Relaxed structures from a DFT study of the gas-phase ligand exchange Ru(CH2CHCH2)2(cod) + SiH2Cl2 → Ru(CH2CHCH2)(cod)Cl + SiH2ClCH2CHCH2; cod: 1,5-cyclooctadiene

They can include metastable forms and fragments. Learned potentials proposed many of the starting structures.

The products' complex (14 C, 2 Cl, 24 H, 1 Ru and 1 Si atoms, singlet), relaxed in ωB97X-D3(BJ):
42
pbc="F F F"
Ru -0.311 -0.399 0.29
C -1.203 -2.37 0.57
H -0.76 -3.124 -0.082
H -1.324 -2.679 1.612
C -2.184 -1.473 0.061
H -2.936 -1.076 0.748
C -1.991 -0.82 -1.164
H -2.707 -0.048 -1.449
H -1.511 -1.314 -2.01
C 0.009 1.932 0.353
H 0.962 2.148 -0.12
H -0.092 2.201 1.406
C -1.124 1.755 -0.409
H -1.009 1.735 -1.496
C -2.502 2.089 0.094
H -2.604 1.804 1.154
H -3.296 1.577 -0.471
C 1.639 -0.015 1.313
H 1.44 0.718 2.098
C 1.228 -1.319 1.595
H 0.726 -1.469 2.553
C 1.838 -2.556 0.977
H 2.838 -2.728 1.416
H 1.227 -3.423 1.269
C 1.921 -2.47 -0.551
H 2.904 -2.089 -0.867
H 1.844 -3.479 -0.985
C 0.831 -1.59 -1.154
H 0.124 -2.134 -1.783
C 1.019 -0.233 -1.435
H 0.452 0.193 -2.27
C 2.336 0.457 -1.127
H 3.114 0.046 -1.796
H 2.258 1.518 -1.405
C 2.772 0.32 0.347
H 3.555 -0.45 0.442
H 3.244 1.258 0.675
Cl -1.345 0.107 2.425
Si -2.803 3.924 -0.019
H -1.814 4.677 0.785
H -4.183 4.272 0.394
Cl -2.58 4.529 -1.982
